Calculated properties

Hf4N2O5 (space group I4cm) / r2SCAN meta-GGA / atomic volume: 11.7 Å3/atom